Simulation summary

At the PET-OMAD-S (machine-learned potential) level, a neutral Li-on-Mg antisite (14-fold site) in Mg3Li2Au [P-3m1] (36-atom cell, from the pure elements) shows a formation energy of 0.14 eV.

At the DFT (PBE) level, the (110) surface of β-brass (CuZn) [Pm-3m] (14.7 Å film) shows an average nearest-neighbor distance ⟨dNN⟩ of 2.555 Å, a slab thickness d between the centres of the outermost atoms of 12.85 Å and a shortest nearest-neighbor distance of 2.539 Å.

According to DFT (PBE), a neutral carbon vacancy (V_C) (next to 1 Nb, 2 Ta and 3 Ti) in Ti2NbTa2C5 [C2/m, #12] (relative to the pure elements, supercell of 30 atoms) has a formation energy of 0.40 eV.

At the optB86b-vdW level, a free-standing 2D crystal of W2MoS3Se3 [Cm, #8] (2-layer) (remark: doubtful) shows a VBM depth below vacuum of 5.53 eV.

At the MACE-MPA-0 (machine-learned potential) level, Ti3Co2NiSi3 [Amm2] shows a heat of formation of -0.80 eV atom⁻¹.

According to PBE+D3(BJ), a free-standing 2D crystal of HfZrTaSe6 [Cm, #8] (1 layer thick) has an average nearest-neighbor distance ⟨dNN⟩ of 2.633 Å, a separation of the outermost nuclei along the surface normal of 3.282 Å, a length of lattice vector a of 3.633 Å and a b-axis lattice constant of 18.92 Å.

At the SevenNet-0 (machine-learned potential) level, ordered Cs0.5K0.5HF2 [I422, #97] (remark: doubtful: the cell and its end members may not have kept one structure) shows a ΔE_mix vs. I4/mcm CsHF2 and I4/mcm KHF2 of 23.01 meV atom⁻¹.

According to DFT (PBE), the PtAu(10-10) surface [R-3m, #166] (5.8 Å slab) has an average nearest-neighbor distance ⟨dNN⟩ of 2.740 Å, a slab thickness d between the centres of the outermost atoms of 4.676 Å and a shortest nearest-neighbor distance of 2.650 Å.

At the DFT (LDA) level, the chalcopyrite magnesium silicon phosphide(110) surface (16.2 Å slab) shows a VBM depth below vacuum of 5.68 eV.

According to DFT (PBE), the (11-20) surface of NaInF4 [R-3m] (5.8 Å film) has an average nearest-neighbor distance ⟨dNN⟩ of 2.119 Å, a slab thickness d between the centres of the outermost atoms of 5.483 Å and a shortest nearest-neighbor distance of 2.032 Å.

According to DFT (LDA), the NaCdSb(010) surface [Pnma, #62] (11.8 Å slab) has a VBM depth below vacuum of 4.13 eV.

At the PET-OMat-S (machine-learned potential) level, the (11-20) surface of Nb2C [P-3m1] (7.8 Å film) shows a γ_surf of 2.87 J m⁻².